Calculated properties

monoclinic Al6PAs5 (No. 6); r2SCAN meta-GGA; lattice parameter a 6.907 Å; unit-cell parameter b 3.991 Å; cell parameter along the c axis 9.770 Å; crystal density 3.498 g/cm³; avg. NN distance rNN 2.428 Å; cell angle beta (conventional cell) 90.03 deg